Crystal; Symmetry; System; Theory; Remark; Result; lab value
Cs₂GeH₆; Fm3̄m; -; r2SCAN meta-GGA; -; directionally averaged hole effective mass (harmonic mean) 1.561 m₀; -
clausthalite (lead monoselenide); -; +2.25% biaxial strain in the (001) plane; DFT-LDA; doubtful: the gap is so narrow that the bands may be inverted; directionally averaged hole effective mass (harmonic mean) 0.109 m₀; unstrained PbSe (Fm-3m): hole mass = 0.34 m_e (300 K)
ZnMgO₂; P4̄m2; +1.6% biaxial strain in the (100) plane; DFT (PBE); -; "directionally averaged hole effective mass (harmonic mean) 0.793 m₀; elastic strain energy 3.940 meV per atom; avg. in-plane stress (+ = tension) 3.420 GPa"; -
dilithium cyanamide; I4/mmm; +2% uniaxial strain along [001], other dimensions held; DFT (PBE); -; "directionally averaged hole effective mass (harmonic mean) 1.202 m₀; elastic strain energy 1.563 meV per atom; axial stress under uniaxial loading (tensile positive) 2.623 GPa"; -
plumbous chloride; Fm3̄m; on the lattice of BaCl2; optB88-vdW; doubtful; directionally averaged hole effective mass (harmonic mean) 1.753 m₀; -
VInBa₂O₆; Fm3̄m; -; mBJ; doubtful; directionally averaged hole effective mass (harmonic mean) 1.685 m₀; -
HgAl2S4; Fd-3m; -; DFT-LDA; doubtful; directionally averaged hole effective mass (harmonic mean) 0.292 m₀; -
LiNaN₂O₆; R3̄; -; DFT (PBEsol); doubtful; directionally averaged hole effective mass (harmonic mean) 7.883 m₀; -